AlGa3O6 (space group Cm) was studied in PET-OMAD-S (machine-learned potential), where its bulk modulus equals 170 GPa.
WTi5N3 (space group P3m1) was studied in DFT-HSE06, where its density of states within about 0.2 eV of the Fermi level equals 0.445 states/eV per atom.
α-NaFeO2-type SrHfN2 (space group R-3m) (-2% biaxial strain in the (0001) plane) was studied in DFT (LDA), where its computed band gap equals 0.0 eV.
LaYMo2N6 (space group Pm) (uniaxially strained by +1.2% along [001]) was studied in DFT-PBEsol (remark: without LO-TO splitting), where its top optical phonon equals 928 cm⁻¹.
PdIn3Zn4 (space group P4/mmm) was studied in DFT-PBEsol (remark: without LO-TO splitting), where its top optical phonon equals 180 cm⁻¹.
Within DFT-PBEsol, Na2LiAu3C6 (space group R32) is found to have a static permittivity of 7.
TaWSe3Te (space group P3m1) (+3% biaxial strain in the (0001) plane) was studied in r²SCAN+rVV10 (remark: without LO-TO splitting), where its top optical phonon equals 280 cm⁻¹.
HfCo2B2 (space group I4/mmm) was studied in r²SCAN+rVV10, where its energy of formation equals -0.7 eV per atom.